First-principles data

crystal, space group, system, functional, remark, result
monoclinic Tl2CuAsO4, "P21, #4", -, HSE06, -, calculated widest DOS gap near the Fermi level EF 3.168 eV; calculated energy gap between occupied and unoccupied states 3.168 eV
trigonal ordered Rb0.5K0.5CdAs, "P-3m1, #164", -, HSE06, -, formation enthalpy -0.47 eV per atom
MoRh6Ga, P4/mmm, -, OFR2, -, cell volume per atom 13.7 Å³/atom
orthorhombic Rb2RhCo2S4, "Fmmm, #69", -, r2SCAN+rVV10, -, me* 0.90 mₑ
CrRh2, -, "slab cut parallel to the (001) plane, approx. thickness 11 Å, V instead of the outermost Cr", PBEsol, -, electronic DOS in a window of about ±0.2 eV centered on the Fermi energy 0.883 states/eV per atom
Be2SnSiAs4, I-4, -, MS1, -, direction-averaged hole mass mh (harmonic mean) 0.212 mₑ
Sb4SiSe8, F-43m, -, MS2, -, strong-absorption edge at α = 10 × 10⁴ cm⁻¹ 1.610 eV; reflectivity R(λ = 589 nm) 41.67 %; index of refraction at 589 nm 4.454; extinction coefficient k at 589 nm 0.891; index of refraction at 193 nm 1.179; extinction coefficient k at 193 nm 1.820
La2Pd3AgGe4, C222, "Si substituting for Ge (site 1 of 3), 1 in 12", HSE06, -, ΔE_sub -0.12 eV
hexagonal HfAgZn, "P-6m2, #187", "(11-20) facet, 4.5-Å-thick slab", HSE06, doubtful: it includes the strain energy of another functional's geometry, specific surface energy 1.32 J m⁻²
triclinic ordered SrGaTa0.5Nb0.5O5, "P-1, #2", -, mBJ, -, direction-averaged hole mass mh (harmonic mean) 3.617 mₑ
hexagonal LaH3O3, P63/m, "(0001) surface, 5.7 Å film", MS1, -, E_vac − E_CBM 1.09 eV
1T-VSe2, -, "Sb on the Se site (Sb_Se), site fraction 1/18", r2SCAN+D3(BJ), -, electronic DOS in a window of about ±0.4 eV centered on the Fermi energy 0.587 states/eV per atom; DOS spin polarization near EF 64.92 %; net spin magnetisation per cell 9.966 Bohr magnetons; largest local magnetic moment (spin contribution) 1.476 Bohr magnetons
monoclinic SrY3Pd4, "Cm, #8", -, optB88-vdW, doubtful: it includes the strain energy of another functional's geometry, formation enthalpy -0.89 eV per atom
orthorhombic IrGaGe2, "Cmcm, #63", "(110) facet, 3.6-Å-thick slab", PBEsol, doubtful, electronic DOS in a window of about ±0.2 eV centered on the Fermi energy 0.367 states/eV per atom
orthorhombic WMoIrAg, "Pmm2, #25", "neutral vacant Ag site (Va_Ag) (next to 4 Ag, 2 Mo and 6 W), 32 atoms per supercell", HISS, -, electronic DOS in a window of about ±0.4 eV centered on the Fermi energy 0.583 states/eV per atom
cubic ordered MnRuRhSi0.25Ge0.75, "P-43m, #215", -, PBEsol+DMFT, -, calculated band gap 0.00 eV